r²SCAN run on TiSi2C3 (Pmm2) finished: wavenumber of the lowest-lying optical phonon at the Brillouin zone centre (negative if imaginary) = 140.2 cm⁻¹, direction-averaged lattice contribution to the thermal conductivity at 300 K = 97.10 W m⁻¹ K⁻¹, mean phonon thermal conductivity κph at 300 K, excluding phonon-isotope scattering = 106.9 W m⁻¹ K⁻¹
MACE-MPA-0 (machine-learned potential) run on RuAl₅ (P4/mmm, tetragonal) finished: V/N = 15.7 A^3/atom
r²SCAN run on Hg₄CdS₅ (R3m, rhombohedral) finished: wavenumber of the lowest-lying optical phonon at the Brillouin zone centre (negative if imaginary) = 18.35 cm⁻¹, κL perpendicular to c at 300 K = 0.971 W m⁻¹ K⁻¹
HSE run on ScRh₂Ge₂ (I4/mmm, tetragonal) finished: calculated bandgap energy = 0.00 eV
GGA-PBEsol run on Pd₄Ge (Cmmm, orthorhombic) finished: formation energy from the elements = -0.33 eV/atom
HSE run on Ir₃Co₂ (I4/mmm, tetragonal) finished: density of states within about 0.4 eV of the Fermi energy = 0.557 states/eV per atom, spin polarization near EF = -7.66 %, highest spin magnetic moment among all atomic sites = 2.322 μB
HISS run on In₆AlAsSb₆ (Imm2, orthorhombic) finished: calculated bandgap energy = 0.72 eV
B1WC run on Pb₃SSeTe (P3m1, trigonal) finished: calculated bandgap energy = 1.22 eV
ωB97X run on zinc-blende ZnS (F4̄3m, cubic) finished: calculated bandgap energy = 8.03 eV; vs experimental value: band gap = 3.84 eV (β, zincblende)
HSE run on SnZnS₂ (P6₃mc, hexagonal) finished: calculated smallest valence-to-conduction band gap at the same k-point = 2.215 eV
HISS run on NbMo₄Pt₂Ru (P4̄m2, tetragonal) finished: calculated bandgap energy = 0.00 eV
r²SCAN run on Rh₄As₄Se₃S (R3, rhombohedral) finished: calculated bandgap energy = 1.10 eV